PBEsol run on zinc blende Ga0.75Sc0.25N doped with 2.08% Y on the cation sites, 0 GPa, Ga35Sc12YN48 quasirandom supercell, single configuration (remark: not checked against measurements) finished: lattice parameter a = 4.601 angstrom
PBEsol run on orthorhombic (oIII, Pca2_1) ZrO2 with 1.56% of its oxygen sites left vacant without charge compensation, +2% biaxially strained (111) film, modeled with a cell of Zr32O63 (remark: not checked against measurements) finished: lattice parameter a = 5.298 angstrom, cell parameter b = 5.094 angstrom, c lattice parameter = 5.095 angstrom
LDA run on zinc blende Al0.67Sc0.33N doped with 12.5% Y on the cation sites, 0 GPa, Al26Sc16Y6N48 quasirandom supercell, single configuration (remark: not checked against measurements) finished: lattice parameter a = 4.596 angstrom
r2SCAN run on planar-constrained hexagonal h-AlN with 16.7% of the cations replaced by Sc, film constrained in plane to the (0001) net of the wurtzite phase, equibiaxial strain -2%, alloy modeled by one Al40Sc8N48 SQS (remark: not checked against measurements) finished: lattice parameter a = 3.120 angstrom, c lattice parameter = 4.577 angstrom
PBEsol run on wurtzite Al0.67Sc0.33N with Ge on 18.8% of the cation sites and compensating vacancies on 6.25% of the cation sites, stress-free, one quasi-random Al20Sc16Ge9N48 cell (remark: not checked against measurements) finished: lattice parameter a = 3.303 angstrom, c lattice parameter = 4.916 angstrom
PBEsol run on layered hexagonal (held flat) Al0.75Sc0.25N with La on 8.33% of the cation sites, clamped to the wurtzite phase's (0001) plane at -2% biaxial strain, one quasi-random Al32Sc12La4N48 cell (remark: not checked against measurements) finished: lattice parameter a = 3.231 angstrom, c lattice parameter = 4.721 angstrom
r2SCAN run on a random fcc Au0.75Pt0.25 alloy finished: lattice parameter a = 4.075 angstrom, mean first-neighbor Au-Au distance = 2.891 angstrom, average Au-Pt bond length = 2.875 angstrom, mean first-neighbor Pt-Pt distance = 2.835 angstrom
r²SCAN+rVV10 run on calcium and tantalum co-doped GaN, hexagonal BN-like polymorph with planarity enforced, 4.17% and 2.08% of cation sites respectively, 0 GPa, Ga45Ca2TaN48 quasirandom supercell, single configuration (remark: not checked against measurements) finished: lattice parameter a = 3.339 angstrom, c lattice parameter = 4.683 angstrom